DFT results

| Crystal | System | Method | Remark | Minimum F–Hf bond length [Å] | Maximum bond distance r$_{max}$(F–Hf) [Å] |
|---|---|---|---|---|---|
| fluorinated monoclinic HfO2(-111), with 18.3 F per nm² | surface F atom (bonded to 2 Hf; 0.3 Å below the adsorbate-free surface's top heavy atom; one of 3 alike) beside intact adsorbed SiMe3(NMe2), coverage 0.76 per nm² | r2SCAN+rVV10 | the surface is metastable, as it has a lower form; a bond of the surface opens | 2.06 | 2.21 |